Compound; Symmetry; System; Method; ΔEf(q = 0) with the Fermi energy at the VBM [eV]
monoclinic Ag₂CdSiTe₂Se₂; C2, No. 5; Se_Te, under the most favorable growth conditions for the defect; r2SCAN+rVV10 with HSE06 band edges; 0.07